Calculated properties

r2SCAN meta-GGA gives Cu2MnGeSe3Te (Cm) a mean distance between the manganese site and the 4 closest atoms of 2.596 Å.

r2SCAN meta-GGA predicts that Cd1 Hg1 Mg1 Mn1 O4 (No. 8) (remark: not the ground state) has a mean distance between the manganese site and the 4 closest atoms of 1.998 Å.